{"compound": "HfSnO4", "space_group": "P2/c", "system": "temperature: 300, grain: 20", "method": "HSE", "lattice thermal conductivity along c at 300 K by the Boltzmann equation in HSE06 [W/(m K)]": 18.56}
{"compound": "Sc2TeSe2", "space_group": "Immm", "system": "temperature: 300", "method": "HSE", "lattice thermal conductivity along c at 300 K by the Boltzmann equation in HSE06 [W/(m K)]": 3.94}